ωB97M-V//ωB97X-D3(BJ) gives gaseous Nb(SH)3 (name: tris(sulfanyl)niobium) a Nb 4d AO contribution to the excess-electron MO (rearranged anion) of 81 %, a S 3p AO contribution to the excess-electron MO (rearranged anion) of 10 % and a √⟨r²⟩ for the orbital holding the added electron in the rearranged anion of 1.6 angstrom.